Calculated properties

crystal	symmetry	case	theory	remark	density of states within about 0.4 eV of the Fermi energy [states/eV per atom]
Ni6GaAl5	Cmmm	neutral Al vacancy (site 2 of 3), 36-atom cell	optPBE-vdW	-	0.491
YNi4Zn8	C2/m	Pt substituting for Ni, 1 in 8	DFT-HSE06	-	0.384
RbAgInCl6	C2	neutral interstitial He atom (He_i), 27-atom supercell	DFT-r2SCAN	doubtful: the average over energy may be far from the value at the Fermi level itself, and can even change the other way	0.319
YPdAs	P4/nmm	Sb substitutional on As (Sb_As), on 1 of 8 sublattice sites	DFT-HSE06	-	0.070
Ti2ZnSn	P4/mmm	-	DFT-HSE06	-	0.515
Y8GeTe3Se3	R-3m	-	DFT-PBEsol	-	0.450
IrInO4	P2/c	-	rev-vdW-DF2	-	0.714
AlB2-type ScZn2	-	-	DFT-r2SCAN	-	0.605
δ-tungsten mononitride	P-6m2	B substitutional on N (B_N), x_B = 5.56%	DFT-r2SCAN	-	0.465
TaNb3Ru4	I4/mmm	-	optB88-vdW	-	1.124
Zr2TaGe2	P4/mbm	-	MS0	-	0.468
NbPtCu4	F-43m	neutral missing Cu atom (v_Cu), 24-atom supercell	DFT-r2SCAN	doubtful: the average over energy may be far from the value at the Fermi level itself, and can even change the other way	0.439
Ti4IrRh	P4/mmm	-	v2-sregTM	-	0.564
Mg5VRh6	Cmmm	-	DFT-PBEsol	-	0.492
Y6In2O	Fm-3m	neutral missing In atom (v_In), 36-atom supercell	BEEF-vdW	-	0.984
Ag3GeS4	I-42m	-	DFT (LDA)	-	0.488
Mg2Pt3Ga2	R-3m	Al substitutional on Ga (Al_Ga), on 1 of 14 sublattice sites	DFT-PBEsol	-	0.239
BaCa2Mg	C2/m	Cs substitutional on Ba (Cs_Ba), on 1 of 8 sublattice sites	DFT-r2SCAN	-	1.061
GeSi7C7Sn	P3m1	Ga substitutional on Si (Ga_Si) (site 4 of 7), on 1 of 21 sublattice sites	r2SCAN-L	-	0.068
Na3B20	P2/m	C substitutional on B (C_B) (site 2 of 6), on 1 of 40 sublattice sites	HISS	-	0.030
In3Ge	I4/mmm	-	DFT-r2SCAN	-	0.415
Ag4Sn2Se5	R-3m	-	DFT-HSE06	-	0.399
YNiP	P63/mmc	neutral Ni-on-Y antisite defect (Ni_Y) (site 1 of 2), 36-atom supercell	DFT-PBEsol	doubtful: the average over energy may be far from the value at the Fermi level itself, and can even change the other way	0.510
In3Bi3Se8	R-3m	-	DFT-PBEsol	-	0.245